{"compound": "CuAuAgIn", "space_group": "I-4m2, no. 119", "method": "r2SCAN+rVV10", "V/N [A^3/atom]": 17}
{"compound": "ordered In0.75Ga0.25Se0.75S0.25", "space_group": "Cm, no. 8", "method": "r2SCAN+D3(BJ)", "V/N [A^3/atom]": 28}
{"compound": "HfTaNbSi6", "space_group": "P2", "method": "BEEF-vdW", "V/N [A^3/atom]": 15}
{"compound": "MgCd2Zn2S5", "space_group": "Imm2", "method": "HISS", "computed energy gap [eV]": 3.3}
{"compound": "Ba3BeN2O", "space_group": "P4/mmm, no. 123", "method": "MACE-MPA-0 (machine-learned potential)", "lowest zone-center optical phonon frequency (negative if imaginary) [cm⁻¹]": 51.89}
{"compound": "TeSe2", "space_group": "C2, no. 5", "system": "uniaxial [010] strain of -1.6%", "method": "HSE06+D3", "unit-cell edge length a [Å]": 8.069, "lattice constant b [Å]": 4.307, "c-axis length [Å]": 5.218, "density ρ [g/cc]": 5.232, "average nearest-neighbor distance ⟨dNN⟩ [Å]": 2.444, "shortest Se–X distance (X in the first shell) [Å]": 2.382}
{"compound": "BeMg2O3", "space_group": "Imm2, no. 44", "method": "r2SCAN", "static relative permittivity": 9}
{"compound": "CdAl4As4S", "space_group": "R3m, no. 160", "system": "+1.5% (0001) biaxial strain", "method": "r2SCAN", "lowest zone-center optical phonon frequency (negative if imaginary) [cm⁻¹]": 42.46, "orientation-averaged phonon thermal conductivity at 300 K [W m⁻¹ K⁻¹]": 19.39, "lattice contribution to the thermal conductivity normal to the c axis at 300 K [W m⁻¹ K⁻¹]": 25.28, "κl,avg (300 K, no isotope scattering) [W m⁻¹ K⁻¹]": 19.63}
{"compound": "CaBi2O4", "space_group": "R-3m, no. 166", "method": "rVV10", "remark": "without LO-TO splitting", "ω_max(Γ) [cm⁻¹]": 637}
{"compound": "WAl", "space_group": "Fd-3m, no. 227", "method": "MS1", "V/N [A^3/atom]": 15}
{"compound": "Sc2AlN3", "space_group": "Immm", "system": "at 10 GPa", "method": "r2SCAN", "V/N [A^3/atom]": 10}
{"compound": "Hf4RhGa", "space_group": "P4/mmm", "method": "PET-MAD-S 1.6 (machine-learned potential)", "G_Hill [GPa]": 45.51, "VRH Young's modulus [GPa]": 121.4, "single-crystal elastic constant C11 [GPa]": 165.1, "single-crystal elastic constant C12 [GPa]": 102.7, "single-crystal elastic constant C13 [GPa]": 105.0, "single-crystal elastic constant C33 [GPa]": 141.2}
{"compound": "Mg2STe", "space_group": "P3m1", "method": "BEEF-vdW", "computed energy gap [eV]": 1.6}
{"compound": "ZrAuCuIn", "space_group": "F-43m, no. 216", "method": "HSE06", "V/N [A^3/atom]": 18}
{"compound": "MnAlF5", "space_group": "Immm, no. 71", "system": "+0.8% (100) biaxial strain", "method": "PBEsol", "remark": "without LO-TO splitting", "ω_max(Γ) [cm⁻¹]": 674}
{"compound": "CdSnS2", "space_group": "P4/mmm, no. 123", "method": "PBEsol", "V/N [A^3/atom]": 21}
{"compound": "CuGaTeS", "space_group": "Cc", "method": "HSE12s", "aggregate compressional wave velocity VP [km s⁻¹]": 4.425, "aggregate shear-wave velocity VS [km s⁻¹]": 2.433, "θD^el [K]": 283.7}
{"compound": "Ca2Y2AgAuTe6", "space_group": "Amm2, no. 38", "method": "PBEsol", "remark": "doubtful", "mean electronic dielectric constant ε∞": 11.40, "long-wavelength refractive index n∞ averaged over polarisation directions": 3.377}
{"compound": "vanadium(IV) oxide(R)", "system": "-0.75% (110) biaxial strain", "method": "v2-sregTM", "net spin moment [Bohr magnetons per atom]": 0.3}
{"compound": "WMn2Pt", "space_group": "P4/mmm", "method": "PBEsol", "single-crystal elastic constant C12 [GPa]": 228.6, "single-crystal elastic constant C13 [GPa]": 220.8, "single-crystal elastic constant C33 [GPa]": 408.5, "single-crystal elastic constant C44 [GPa]": 219.9, "largest single-site spin moment (m_max) [μB]": 1.143, "VRH Poisson's ratio": 0.269}
{"compound": "RbSrCO3F", "space_group": "P-6m2, no. 187", "method": "MS2", "computed energy gap [eV]": 4.6}
{"compound": "BeZnS2", "space_group": "P-4m2, no. 115", "method": "PET-OMat-S (machine-learned potential)", "formation energy [eV atom⁻¹]": -0.9}
{"compound": "AuAg", "space_group": "R-3m, no. 166", "method": "PBEsol", "average DOS within approximately ±0.2 eV of the Fermi level [states/eV per atom]": 0.272, "mean Fermi velocity ⟨vF⟩ [10⁵ m/s]": 13.43, "G_Hill [GPa]": 33.07, "VRH Young's modulus [GPa]": 92.33, "VRH Poisson's ratio": 0.396, "aggregate compressional wave velocity VP [km s⁻¹]": 3.569}
{"compound": "half-Heusler MnCoTe", "system": "uniaxial [111] strain of -3%", "method": "r2SCAN", "net spin moment [Bohr magnetons per atom]": 1.3}